First-principles data

isolated neutral P–Ru diatomic system, lowest electronic state found, relative to the separated-atom limit | scalar-relativistic CCSD(T) (remark: not checked against measurements) | interaction energy at a separation of 0.5 Å 1225.5 eV | interaction energy at a separation of 0.6 Å 702.7 eV | interaction energy at a separation of 0.7 Å 428.0 eV | interaction energy at a separation of 0.8 Å 267.4 eV | interaction energy at a separation of 0.9 Å 166.0 eV | interaction energy at a separation of 1 Å 100.9 eV
isolated neutral Sr–Sn diatomic system, lowest electronic state found, relative to the separated-atom limit | scalar-relativistic r2SCAN (remark: not checked against measurements) | interaction energy at a separation of 2.2 Å 2.337 eV | interaction energy at a separation of 2.4 Å 0.528 eV | interaction energy at a separation of 2.6 Å -0.709 eV | interaction energy at a separation of 2.8 Å -1.365 eV